Calculated properties

Compound; Space group; Theory; Result
In2Nb3Se4S2; #187; r²SCAN+rVV10; "states at the Fermi level per eV per atom of its element (In 5s) 0.039; states at the Fermi level per eV per atom of its element (In 5p) 0.11; states at the Fermi level per eV per atom of its element (Nb 4d) 0.81; states at the Fermi level per eV per atom of its element (Se 4p) 0.11; states at the Fermi level per eV per atom of its element (S 3p) 0.059"
Mg10PtBi4; I4/m; r²SCAN shifted to the HSE06 gap + SOC; "refractive index at 589 nm (across c) 4.27; refractive index at 589 nm (along c) 4.25"
TaZnGa2; #119; DFT (r2SCAN); "interband ε2 (0.5 eV) 5.4; interband ε2 (0.75 eV) 10; interband ε2 (1 eV) 17; interband ε2 (1.25 eV) 19; interband ε2 (1.5 eV) 16; interband ε2 (2 eV) 17"
CuFeCrO4; #91; r²SCAN+U; "energy above hull 49 meV/atom; density 5.38 g/cm³"